Calculations on the reaction Ru(C6H6)(chd)* → Ru(cyclo[CCHCHCHCHCH])(chd)* + H* on Ru(0001) precovered with 1.3 chd per nm² (1.59 nm² cell, chd: 1,3-cyclohexadiene) with rev-vdW-DF2 (remark: the search may have missed a lower arrangement of the layer) yield a length of the breaking C-H bond in the transition state of 1.49 Å, an imaginary frequency of the transition state (magnitude, rigid slab) of 747 cm⁻¹, a q_ads(TS), net Bader charge of -0.29 e and an E_ZPE(TS) − E_ZPE(IS) of -0.12 eV.